strontium neptunium nitride (SrNpN2) [R-3m] was studied in r2SCAN meta-GGA, where its largest atomic moment equals 2.71 μB, its magnetisation equals 0.53 T, its size of the spin polarisation at Fermi level equals 100 % and its lead of parallel spins over the best other order equals 6 meV per magnetic atom. Within DFT (PBEsol), +2%-strained In2AsP is found to have an energy above the binaries of 5.9 meV per atom. Within r2SCAN+rVV10, NP-LaPdSn is found to have a density of 8.33 g/cm³, an energy above competing phases of 18 meV/atom, a cohesive energy of 5.03 eV/atom and a states at Fermi level of 0.79 per eV per atom. Within r2SCAN+rVV10, Cu(NH3)Cl [I213] is found to have a magnetic moment of 0.00 μB per atom.